DFT results

| compound | space group | system | theory | DOS near E$_{F}$ (about ±0.2 eV) [states/eV per atom] |
|---|---|---|---|---|
| Ti$_{2}$Co$_{3}$Ga | R-3m | - | DFT (r2SCAN) | 0.895 |
| Ni4In5 | I4/mmm | - | DFT (LDA) | 0.587 |
| Zr$_{2}$NiRu | Pmc2$_{1}$ | - | hybrid DFT (HSE06) | 0.307 |
| V$_{4}$Mo$_{3}$Ir$_{2}$ | P-3m1 | at 8 GPa | LAK | 0.748 |